r2SCAN+rVV10 predicts that the potassium calcium scandium chloride KCaScCl6 (P-31c) has a formation energy of -2.58 eV per atom.